First-principles data

| compound | symmetry | observed | method | result |
|---|---|---|---|---|
| Be2HfNi2 | I4/mmm, no. 139 | - | r2SCAN | density ρ 9.08 g cm⁻³; E_hull (compound itself excluded from the hull) 77 meV/atom; cohesive energy of the solid 5.04 eV/atom; density of states at the Fermi energy 0.43 per eV per atom |
| Cl4In2Mg | I-42d, no. 122 | - | PBE | density ρ 2.84 g cm⁻³; E_hull (compound itself excluded from the hull) 48 meV/atom; cohesive energy of the solid 2.96 eV/atom |
| Mn5Fe4Si3 | P-3m1 | - | r2SCAN | density ρ 7.15 g cm⁻³; E_hull (compound itself excluded from the hull) 47 meV/atom; cohesive energy of the solid 4.28 eV/atom; density of states at the Fermi energy 0.40 per eV per atom |
| barium disilicate | Pnma, no. 62 | density 3.7 g/cm³ (sanbornite (β, orthorhombic)) | r2SCAN | density ρ 3.76 g cm⁻³; E_hull (compound itself excluded from the hull) -8 meV/atom; cohesive energy of the solid 6.37 eV/atom |